{"formula": "SnGeO4", "sg": "Cmmm, no. 65", "case": "neutral missing O atom, 4h position, fractional coordinates 0.21, 0, 0.5, under oxygen-rich conditions", "xc": "DFT-r2SCAN", "formation energy of the unrelaxed defect [eV]": 4.62, "change in net magnetisation [μB]": 0.0}